{"formula": "Pt2Ni5 (001)", "sg": "C2/m, monoclinic", "case": "17.0 Å film", "xc": "DFT (PBEsol)", "work function [eV]": 4.56}
{"formula": "V3Si2", "sg": "P4/mbm", "case": "(100) surface, 6.3 Å film", "xc": "DFT (r2SCAN)", "density of states within about 0.2 eV of the Fermi level [states/eV per atom]": 1.041}
{"formula": "NaHF2 (001)", "sg": "Pnnm, orthorhombic", "case": "6.9 Å film", "xc": "hybrid DFT (HSE06)", "electron affinity [eV]": 1.21}
{"formula": "ordered Hf2Se0.5S0.5", "sg": "P-6m2, hexagonal", "case": "neutral interstitial O (O_i), 24-atom cell", "xc": "HSEsol", "density of states within about 0.4 eV of the Fermi level [states/eV per atom]": 0.350}
{"formula": "ordered W0.6Mo0.4S1.4Se0.6", "sg": "Cm, monoclinic", "case": "nanosheet, 1 layer", "xc": "rVV10", "cleavage energy [J/m²]": 0.46}
{"formula": "Ir2Ni", "sg": "I4/mmm", "case": "(101) surface, 10.4 Å film", "xc": "mBEEF", "remark": "doubtful: it includes the strain energy of another functional's geometry", "surface energy [J/m²]": 2.86}
{"formula": "NbAsSe5", "sg": "P21/m, monoclinic", "xc": "rVV10", "energy of formation [eV per atom]": -0.38}
{"formula": "Ba2SnBi2 (010)", "sg": "Immm, orthorhombic", "case": "11.1 Å film", "xc": "DFT (r2SCAN)", "mean distance to the nearest neighbour [Å]": 3.274, "distance between the film's outermost nuclei [Å]": 10.52, "shortest distance between two atoms [Å]": 3.025}
{"formula": "ordered Cd0.5Hg0.25Zn0.25S", "sg": "I-42m, tetragonal", "xc": "hybrid DFT (HSE06)", "hole mass (harmonic mean over directions) [m_e]": 0.337}
{"formula": "Ba2AuP (11-20)", "sg": "R-3m, rhombohedral", "case": "13.9 Å film", "xc": "r2SCAN+D3(BJ)", "ionization potential [eV]": 3.25}
{"formula": "HfTiTa2Ge2", "sg": "I4mm", "xc": "DFT (PBEsol)", "bulk modulus [GPa]": 163}
{"formula": "NiNbGe2 (100)", "sg": "P4/nmm, tetragonal", "case": "11.0 Å film", "xc": "DFT (PBEsol)", "work function [eV]": 4.56}